At the HSE06 level, the (10-11) surface plane of Ta-Zn compound Ta6Zn7 [R-3m, #166] (8.5 Å slab) shows a workfunction of 4.09 eV. At the PBEsol level, the (010) surface of TaMn2B4 [Immm] (4.7 Å film) shows a workfunction of 5.02 eV. At the HSE06 level, a slab model of the (100) surface of Zr-Au-Al compound ZrAu2Al2 (thickness of about 8 Å, with substitution of the outermost Al by Sn) shows a workfunction of 4.68 eV. According to r2SCAN+SOC, the (11-20) surface plane of Sr-Zn-In compound SrZn2In [R3m, #160] (4.4 Å slab) has a workfunction of 3.67 eV. According to vdW-DF2, the (101) surface plane of Sc-Pt-In compound Sc3Pt2In [P4/mmm, #123] (6.3 Å slab) has a workfunction of 4.21 eV. According to PBEsol, the (100) surface of RuNiCuAl2 [I4mm] (7.4 Å film) has a workfunction of 4.17 eV. At the PBEsol level, a (11-20) film of BaSrCuGe (about 9 Å thick (on the ordered crystal's own axes)) shows a workfunction of 2.68 eV. According to r2SCAN+D4+SOC, the (100) surface of CuClI [P-1] (16.2 Å film) has a workfunction of 6.13 eV. At the HSE12 level, the (10-10) surface of MnNi3Zn2 [P-3m1] (3.5 Å film) shows a workfunction of 3.92 eV. At the r2SCAN level, a free-standing 2D crystal of Pd2Te2SeS (remark: doubtful) shows a workfunction of 6.12 eV. According to BLYP, the (110) surface plane of V-Ag compound V3Ag2 [I4/mmm, #139] (8.5 Å slab) has a workfunction of 3.74 eV. At the r2SCAN level, the (100) surface plane of La-Au-Ga compound La2Au2Ga [P4/mbm, #127] (15.7 Å slab) shows a workfunction of 3.00 eV. According to MS1, the (100) surface of InAl8 [I4/mmm] (17.6 Å film) has a workfunction of 4.07 eV. According to PBEsol, the (10-10) surface plane of Eu-Hg-Pb compound EuHgPb [P6_3mc, #186] (8.6 Å slab) has a workfunction of 4.15 eV. According to PBEsol, the (11-20) surface plane of barium silver fluoride BaAgF6 [R-3m, #166] (3.8 Å slab) has a workfunction of 7.42 eV. According to PBEsol, a slab model of the (10-10) surface of Y-Ni-In compound Y3NiIn5 (~13 Å thick, indexed on the ordered crystal's axes, outermost In replaced by Cd) has a workfunction of 3.44 eV. According to HSE06, the (0001) surface of FeCo3Ni3 [P63/m] (10.0 Å film) (remark: doubtful) has a workfunction of 4.43 eV. According to r2SCAN, the (11-20) surface plane of Li-Yb-Pb compound LiYbPb [P-6m2, #187] (9.7 Å slab) has a workfunction of 3.49 eV. At the HSE06 level, a slab model of the (100) surface of strontium silver gallium silicide SrAg2GaSi (~9 Å thick, indexed on the ordered crystal's axes, outermost Ag replaced by Pd) (remark: doubtful) shows a workfunction of 3.51 eV. According to LDA, the (100) surface plane of nickel hafnium arsenide NiHfAs2 [P4/nmm, #129] (7.6 Å slab) has a workfunction of 4.71 eV. According to r2SCAN, the (100) surface plane of Mg-Hf-Au compound Mg5HfAu6 [C2/m, #12] (13.9 Å slab) has a workfunction of 4.09 eV. At the HSE06 level, the (001) surface of Ta4NbC4 [I4/m] (8.9 Å film) shows a workfunction of 3.66 eV. At the HSE06 level, the (110) surface plane of Ti-Ru-Rh-Al compound TiRuRhAl [F-43m, #216] (4.3 Å slab) shows a workfunction of 4.59 eV. At the PBEsol level, the (100) surface of YCuSb2 [P4/nmm] (4.3 Å film) shows a workfunction of 4.20 eV.